Compound & Case & Theory & Remark & Result \\
\hline
(101) surface of α-cristobalite SiO2 at a coverage of 4.9 NH2 nm⁻² & reaction N-H* + SiCl4 → N-SiCl3* + HCl (first ligand exchange), 1.63 nm² cell & HSE06-D3(BJ)//r²SCAN+rVV10 with a CCSD(T) cluster correction & not checked against measurements; the surface is metastable, as it has a lower form & adsorption energy E_ads of the reactant (negative = exothermic) -0.42 eV; energy of the separated products relative to the separated reactants -0.26 eV; E(adsorbed products before desorption) − E(separated reactants) -0.42 eV; E_des of the gas-phase product 0.15 eV \\
otherwise H-covered Si(110) & reaction GeH3C4H9(g) → GeH2C4H9* + H* (dissociative adsorption) at two bonded surface atoms (bare Si and bare Si), 1.25 nm² cell & r²SCAN+rVV10 & not checked against measurements & E_ads before reaction (negative = bound) -0.68 eV; reaction energy ΔE, separated reactants → product, at the most favorable site found -2.69 eV \\